Calculated properties

DFT (PBEsol) predicts that Os<sub>4</sub>FeGa<sub>5</sub> intermetallic [#123] ((110) in-plane biaxial strain of -0.8%) has a strain perpendicular to the (110) plane of 0.629 %. HSE06 hybrid DFT gives Cs2KSnOF5 [I4mm] (-2.4% uniaxial strain along [110], other dimensions held) a computed energy band gap of 4.78 eV. HSE06 hybrid DFT predicts that Mn<sub>3</sub>Se<sub>4</sub> (manganese selenide) [#227] (remark: not the ground state) has an electronic density of states near the Fermi level (within about 0.4 eV) of 0.340 states/eV per atom, a spin polarization ratio near the Fermi energy of 100 % and a largest single-site spin moment (m<sub>max</sub>) of 4.506 Bohr magnetons. r2SCAN meta-GGA predicts that MoCr4Al [F-43m] has an E<sub>form</sub> of 0.12 eV atom⁻¹.